Within r2SCAN, an O atom (neighbours Ga at 1.84 Å (which has 4 O), In at 2.10 Å (4 O), In at 2.14 Å (4 O); 3.48 Å from the defect) at an O vacancy (charge 0; the missing O was bonded to 3 In and 1 Zn; nearest metals In at 1.7 Å, Zn at 2.0 Å, In at 2.5 Å, In at 2.9 Å and In at 2.9 Å) in reduced-density amorphous InGaZnO4 (ρ = 5.53 g cm⁻³) (remark: such values missed their lab check; a learned potential made the glass) is found to have a quadrupole coupling C_Q of ¹⁷O of 5.65 MHz and a field-gradient asymmetry η of 0.24.